Formula & Space group & Functional & Lowest optical phonon frequency at Γ (imaginary shown as negative) [1/cm] \\
\hline
Bi4SbO4I & #12 & SevenNet-0 (machine-learned potential) & -37.80 \\